Computed values

hybrid DFT (HSE06) run on BiPbPtO6 [#149] (remark: without LO-TO splitting) finished: highest zone-center phonon = 586 cm-1